We ran PBEsol on W randomly substituted for Ti in TiSi2 [No. 70] (defect-to-lattice-site ratio 6.2:100, corresponding to 19% of the titanium positions) and found that its typical W–W NN distance is 4.16 angstrom, its typical shortest W–Ti distance for each W atom is 3.16 angstrom, its typical shortest W–Si distance for each W atom is 2.54 angstrom, its typical Ti–Ti NN distance is 3.16 angstrom, its typical shortest Ti–Si distance for each Ti atom is 2.52 angstrom and its typical Si–Si NN distance is 2.50 angstrom.